compound & system & functional & remark & result \\
\hline
t-phase Hf$_{0.5}$Zr$_{0.5}$O$_2$ (space group P42/nmc) with 12.5 cation% Ti & unstressed, disorder represented by a single Hf$_{14}$Zr$_{14}$Ti$_4$O$_{64}$ quasirandom cell & HSE06 on r2SCAN+rVV10 geometries & not checked against measurements; the tetragonal cell is distorted, and is tetragonal only on average & computed electronic band gap (counting any defect levels) 4.87 eV \\
Si$_{0.5}$Ge$_{0.5}$(100)-(2×1) surface with one H on each dimer atom, after I has replaced 6.5 H per nm² & removal of one surface atom as SiI4(g), surface unit cell of 1.23 nm² & HSE06//r2SCAN+rVV10 & not checked against measurements; an upper bound; one random arrangement of the alloy & ΔE$_{removal}$ at the most favorable site found, with any ligands drawn from the surface 3.30 eV \\
polar o-Hf$_{0.5}$Zr$_{0.5}$O$_2$ with 6.25% of the cations replaced by Ge & (001) film, in-plane biaxial strain -1%, a single quasi-random Hf$_{15}$Zr$_{15}$Ge$_2$O$_{64}$ configuration, best (lowest) unconstrained path found for reversing P in 32 f.u. & r²SCAN & not checked against measurements & ferroelectric switching energy barrier 18.7 meV per formula unit \\
wurtzite gallium nitride & complex formed by a Fe dopant on a Ga site and a Ga vacancy (Fe$_{\mathrm{Ga}}$–V$_{\mathrm{Ga}}$), charge -2, spin 3, about C1 symmetry, nucleus: Ga with 4 N at 1.90 to 1.96 Å, 3.17 Å from the atom with the most spin & HSE & - & ⁶⁹Ga nuclear quadrupole coupling eQV_zz/h -16.7 MHz; asymmetry parameter of the electric-field-gradient (EFG) tensor 0.52; integrated spin magnetization in the atom's Voronoi volume 0.005 electrons; integrated s spin density inside the atomic PAW sphere -0.003 electrons; spin-up minus spin-down p occupation in the atom's PAW sphere -0.008 electrons; integrated d spin density inside the atomic PAW sphere 0.013 electrons \\
amorphous InGaZnO4 of low density (5.53 g/cm³) & Zn atom (bonded to 4 O at 1.94 to 2.07 Å), defect-free, quenched sample 6 & HSE06 on r2SCAN geometries & such values missed their lab check; a learned potential made the glass & ⁶⁷Zn NMR quadrupolar coupling parameter C_Q -22.9 MHz \\
Si(100)-(2×1) with two Cl atoms per dimer, one at each end & surface Si atom (bonded to 3 Si, and to C of the adsorbate; 1.9 Å below the adsorbate-free surface's top heavy atom) beside reacted AlEt3 (split into C4H10AlCl (with Cl from the slab, with no bond to the surface) and C2H5 (on Si)), areal coverage of 0.85 per square nanometer & r2SCAN+rVV10 & other products may be lower & shortest Si-Si bond distance 2.37 Å; upper end of the Si–Si bond-length range 2.40 Å; substrate–adsorbate bond distance d(Si–C) 1.88 Å \\
scandium–zinc neutral-atom pair in isolation & lowest-energy electronic state found & scalar-relativistic r2SCAN & - & HOMO level at 0.2 Å separation -4.52 eV; HOMO level at 0.25 Å separation -4.19 eV; HOMO level at 0.3 Å separation -5.09 eV; HOMO level at 0.35 Å separation -4.36 eV; HOMO level at 0.4 Å separation -4.39 eV; HOMO level at 0.45 Å separation -4.69 eV \\
reaction 3 Rh(CH2CHCH2)(CO)2(g) + 4 SiH4(g) → Rh3Si4(s) + 3 CH3CHCH2(g) + 6 CO(g) + 13/2 H2(g) & - & rev-vdW-DF2 & this method missed its lab check, putting depositions too far uphill & electronic energy of reaction -3.66 eV; ΔG at 200 °C with each gas at 1 bar -8.90 eV; ΔG at 300 °C with each gas at 1 bar -9.94 eV; ΔG at 400 °C with each gas at 1 bar -10.97 eV \\